First-principles data

Au3Cs3SbP (R3m, #160) was studied in HSE06 hybrid DFT, where its calculated least direct gap equals 1.86 eV.